We ran MACE-MPA-0 (machine-learned potential) on ordered Cd$_{0.5}$Zn$_{0.5}$S in P3m1 and found that its average volume per atom is 23.1 Å^3/atom.

We ran r2SCAN meta-GGA on Zn2Pt16Si9 in P1 (far pair) and found that its N(E) within ~0.4 eV of E$_F$ is 0.234 states/eV per atom.

We ran HSE06 hybrid DFT on a neutral Mg-on-Nb antisite in MgNbRuIr in F$\bar{4}$3m (32-atom cell, chemical potentials of the pure elements) (remark: doubtful: it includes the strain energy of another functional's geometry) and found that its E$_{form}$ is 1.63 eV.

We ran DFT (PBEsol) on SiC$_2$N$_4$ in Pn$\bar{3}$m and found that its C11 is 106.6 GPa, its C12 is 107.2 GPa and its C44 is -0.86 GPa.

We ran r2SCAN meta-GGA on a Ni-for-Co substitution in L21 MnCo$_2$Al (6.25% Ni-doped) and found that its N(E) within ~0.4 eV of E$_F$ is 0.576 states/eV per atom, its DOS spin polarization near E$_F$ is 37.68 %, its total spin magnetic moment of the cell is 33.49 μ_B and its maximum local spin moment is 2.855 μ_B.

We ran r2SCAN meta-GGA on a neutral Si monovacancy in Ti$_2$PdSi$_2$ in P4/mbm (30-atom cell, chemical potentials of the pure elements) and found that its E$_{form}$ is 2.60 eV.

We ran HSE06 hybrid DFT on the (001) surface of WMo2Si6 in Fmmm (6.8 Å film) and found that its N(E) within ~0.2 eV of E$_F$ is 0.389 states/eV per atom.

When the (100) surface of MgPb2Sn2Se5 in Imm2 (8.3 Å film) is calculated with TASK, the electron affinity is 2.59 eV.

When the (001) Ir$_5$Rh$_4$ surface in I4/mmm (film thickness 3.8 Å) is calculated with r²SCAN+SOC, the electron work function is 5.33 eV.

We ran r²SCAN+D3(BJ) on a freestanding sheet of GeSSe in P2$_1$/c (1L nanosheet) and found that its ΔE$_f$ is -0.31 eV/atom.

When FrAu3Se2 in C2/m is calculated with PET-MAD-S 1.6 (machine-learned potential), the bulk modulus B$_0$ is 12 GPa.

We ran r2SCAN meta-GGA on a neutral O monovacancy (site 2 of 4) in HfVSi$_2$O$_7$ in C2 (33-atom cell, chemical potentials of the pure elements) and found that its E$_{form}$ is 6.10 eV.

We ran PBEsol+DMFT on a Mn-for-Co substitution (site 5 of 7) in Co$_7$Ni$_2$Cu in P3m1 (14.3% Mn-doped) and found that its maximum long-time d-shell magnetic moment in the paramagnetic phase is 0.785 μ_B and its max. instantaneous d moment is 2.219 μ_B.

We ran r2SCAN meta-GGA on a Ti-for-Y substitution in YCoSi in P4/nmm (sublattice concentration 1/8) and found that its N(E) within ~0.4 eV of E$_F$ is 0.709 states/eV per atom.

When Fe3Ni2Pt4 in Imm2 is calculated with DFT (PBEsol), the net spin moment is 1.26 Bohr magnetons per atom.

We ran r2SCAN meta-GGA on the (110) MgTaIr$_2$ surface in P4/mmm (film thickness 4.2 Å) and found that its electron work function is 4.41 eV.

When Ni substituting for Au in Y2Rh3Au in R-3m (1 in 4) is calculated with DFT-LDA (remark: doubtful: it includes the strain energy of another functional's geometry), the energy of substitution is 0.06 eV.

We ran r2SCAN meta-GGA on an Al-for-Ge substitution (site 1 of 3) in La$_2$Ni$_3$PtGe$_4$ in C222 (sublattice concentration 1/12) and found that its N(E) within ~0.4 eV of E$_F$ is 0.585 states/eV per atom.

When the neutral V(Tb) defect in AuNi₄Tb in F4̄3m (24-atom cell) is calculated with DFT (PBEsol), the mean outward relaxation of the nearest neighbours around the defect is -0.051 angstrom and the largest host-atom relaxation distance is 0.161 angstrom.

When a Zn-for-Ga substitution (next to 3 As and 1 Sb) in In$_2$GaAs$_2$Sb in P1 (sublattice concentration 1/6) is calculated with DFT-LDA (remark: doubtful: it includes the strain energy of another functional's geometry), the energy of substitution is 0.43 eV.

We ran r²SCAN+D3(BJ) on an O-for-Br substitution in vacancy-ordered double perovskite Cs$_2$TeBr$_6$ (sublattice concentration 1/24) and found that its energy of substitution is 1.05 eV.

When a freestanding sheet of ZrNiBi in Cmcm (1L nanosheet) is calculated with BEEF-vdW, the electron work function is 4.25 eV.

When La substituting for Sr in SrPt2Zn3 in P6/mmm (1 in 6) is calculated with optB86b-vdW, the N(E) within ~0.4 eV of E$_F$ is 0.389 states/eV per atom.

When Ni$_3$Pd$_3$AgBi in Amm2 is calculated with r2SCAN meta-GGA, the isotropic Poisson ratio (VRH) is 0.369, the longitudinal sound velocity v$_l$ (polycrystalline) is 4.281 km/s, the transverse sound velocity v$_t$ of the polycrystalline aggregate is 1.949 km/s and the elastic-constant Debye temperature T$_D$ is 266.9 K.

When ordered In$_{0.75}$Ga$_{0.25}$As in Amm2 is calculated with DFT (PBEsol), the Hill-averaged shear modulus G$_H$ is 17.07 GPa, the E$_{VRH}$ is 46.22 GPa, the isotropic Poisson ratio (VRH) is 0.354, the Vickers hardness H$_V$ from an empirical formula is 2.578 GPa, the longitudinal sound velocity v$_l$ (polycrystalline) is 3.794 km/s and the transverse sound velocity v$_t$ of the polycrystalline aggregate is 1.805 km/s.

When a sheet of WMo2S4Te2 in Cm (1 layer) is calculated with HISS+SOC, the electron effective mass m* is 0.38 mₑ.

We ran GLLB-SC on a sheet of SnZnSSe in P3m1 (2 layers) and found that its electron effective mass m* is 0.61 mₑ.

When Zr$_4$RuAlC$_2$ in P$\bar{6}$m2 is calculated with r2SCAN meta-GGA, the unit-cell edge length a is 3.281 angstrom and the cell parameter along the c axis is 14.12 angstrom.

When the (100) CoNi$_3$Cu$_2$ surface in Pmn2$_1$ (film thickness 6.2 Å) is calculated with DFT (PBEsol), the average nearest-neighbor distance is 2.374 angstrom, the film thickness (nucleus to nucleus) is 4.917 angstrom and the minimum atomic pair distance r$_{min}$ is 2.299 angstrom.

When a neutral Ba vacancy (9-fold site) in Ba3Mg2Cu2Sb4 in P-3m1 (44-atom cell) is calculated with DFT (PBEsol), the calculated energy separation between the highest filled and lowest empty states is 0.000 eV.

When a Zn-for-Al substitution (10-fold site) in Nb$_2$Al$_3$ in Fdd2 (sublattice concentration 1/18) is calculated with GAM, the energy of substitution is 0.37 eV.

When orthorhombic Mn₄Si₂Y in Cmmm is calculated with DFT-LDA (remark: doubtful: it includes the strain energy of another functional's geometry), the ΔE$_f$ is -0.55 eV/atom.